| formula | space group | system | functional | remark | enthalpy of formation [eV per atom] |
|---|---|---|---|---|---|
| TaFeNi2 | P4/mmm, tetragonal | - | RPA@PBEsol | doubtful: it includes the strain energy of another functional's geometry | -0.18 |
| Nb3W4Mo | I4/mmm, tetragonal | I4/mmm order with 42% unlike pairs | PET-OMat-S (machine-learned potential) | - | -0.03 |
| In3GaAs2Sb2 | Amm2, orthorhombic | - | r2SCAN meta-GGA | - | -0.28 |
| C14H14Cl2N2OHg | P-1, triclinic | - | rVV10 | - | -0.20 |
| Mn2CoZnC | P4/mmm, tetragonal | - | DFT (PBEsol) | - | -0.06 |
| Co2TiSi2 | I4/mmm | - | RPA@r2SCAN | - | -0.48 |
| CrZr2NbN4 | C2/m, monoclinic | - | OFR2 | doubtful: it includes the strain energy of another functional's geometry | -1.43 |
| Te2AsPCl2 | Cm, monoclinic | - | PET-MAD-S 1.6+D3(BJ) (machine-learned potential) | - | -0.32 |